Calculated properties

oxygen vacancy near the a-HfO2/a-Al2O3 interface, 1.9 Å deep in the a-Al2O3 layer measured from interface 2, bonded to 3 Al and 1 Hf by HSE (remark: one site in one model; a metastable level; a nearby site is lower; a lower state of another sort isn't counted; not converged with the cell's size; a lower structure may be missing; this method missed its lab check) → (+2/+1) charge transition level above the a-HfO2 VBM 4.47 eV, trap level (+2/+1) below EC of a-HfO2 1.08 eV, (+2/+1) charge transition level above the a-Al2O3 VBM 4.30 eV, trap level (+2/+1) below EC of a-Al2O3 1.13 eV
near-interfacial V_O defect with one H atom added, a-HfO2 on a-SiO2, 1.2 Å into the a-HfO2 from interface 1 by r²SCAN (remark: one site in one model; the passivant doesn't stay bonded at the defect; includes a wider rearrangement of the stack; the same calculation in HSE06 missed its lab check) → (+3/+1) charge transition level above the a-HfO2 VBM 2.24 eV